Formula & Symmetry & Case & Functional & Volume per atom [Å^3/atom] \\
\hline
AgCd6Sn & P4/mmm, no. 123 & - & DFT-r2SCAN & 21.7 \\
Ag7Cu & C2/m & - & GFN1-xTB (tight binding) & 18.3 \\
Co3MoW2 & Pmm2, no. 25 & under biaxial strain of +1.2% in the (010) plane & DFT-HSE06 & 12.9 \\
Cu2Si2Zn & C2/m, no. 12 & under biaxial strain of +1% in the (001) plane & DFT-r2SCAN & 14.7 \\